Computed values

When TiRhAs (Pnma) is calculated with r²SCAN, the ΔE for the lowest-energy site swap of two unlike atoms is 2.27 eV.